First-principles data

r2SCAN-D4 predicts that LAU-type SiGeO4 with 1 S bridges has an elastic modulus under isotropic strain of 25.1 GPa.

r2SCAN meta-GGA gives the lithium magnesium gallium oxide Li7Mg2Ga7O16 (space group Pc, No. 7) a mean atomic volume of 10.9 Å3/atom.